Computed values

Within PBE0, TlMgPS<sub>4</sub> in I222 is found to have an electronic band gap at the PBE0 level of 4.37 eV.
Sr<sub>5</sub>Mn<sub>2</sub>Sn<sub>2</sub>Te<sub>3</sub> in I4/mmm was studied in r2SCAN meta-GGA, where its calculated E<sub>g</sub>^dir equals 0.12 eV.